r²SCAN gives BiNbO₄ [C2/c, #15] a nearest neighbours (Nb–O) of 1.91 Å and a nearest neighbours (Bi–O) of 2.31 Å. r²SCAN predicts that La2Rh3Ga [R-3m] has a nearest neighbours (Rh–Ga) of 2.59 Å and a nearest neighbours (La–Rh) of 2.89 Å.